MnCo7 (No. 35), +3% axial strain along [100] at fixed cross-section by r2SCAN => magnetic moment per atom 1.98 μ_B/atom
Ba2FeNbO6 (No. 139) by PBE => magnetic moment per atom 0.50 μ_B/atom
CoCu (No. 166) by WC => magnetic moment per atom 0.76 μ_B/atom
Mn4O3S3 (No. 155) by PBE => magnetic moment per atom 0.00 μ_B/atom
CoAg2Cu (Ama2), +2% uniaxial strain along [010] by PBE => magnetic moment per atom 0.38 μ_B/atom
MnSnTe3 (No. 146) by HSE06 => magnetic moment per atom 0.74 μ_B/atom
Ni (No. 194), ferromagnetic by PBEsol => magnetic moment per atom 0.65 μ_B/atom; vs experiment: Ni (Fm-3m): saturation moment per atom 0.6 μB (bulk)
FeCl3, 2D form by revTPSS => magnetic moment per atom 0.00 μ_B/atom
Fe7Pt8Ni (No. 65), P = 4 GPa by LDA (VWN) => magnetic moment per atom 1.41 μ_B/atom
GdRu2Fe2Ge2 (Pnnm) by PBE+U => magnetic moment per atom 0.53 μ_B/atom
TiNbO4 (No. 115) by PBEsol => magnetic moment per atom 0.15 μ_B/atom
Co4Cu3 (P3m1) by PBEsol => magnetic moment per atom 0.88 μ_B/atom
β-Co, ferromagnetic by PBEsol => magnetic moment per atom 1.61 μ_B/atom; vs experiment: Co (close-packed cubic, Fm-3m): saturation moment per atom 1.7 μB
cubic LaFeO3, P = 4 GPa by revPBE (remark: doubtful) => magnetic moment per atom 0.61 μ_B/atom; vs experiment: LaFeO3 (orthorhombic perovskite, Pnma) at ambient pressure: saturation moment per atom 0.0088 μB (single crystal, in a saturating field, weak ferromagnetic moment of canted antiferromagnet)
Hf2NbCr2N5 (No. 160), (0001)-plane biaxial strain: -3% by LDA (remark: doubtful) => magnetic moment per atom 0.35 μ_B/atom
VWO5 (No. 107), in the HfWO5 lattice by revPBE => magnetic moment per atom 0.14 μ_B/atom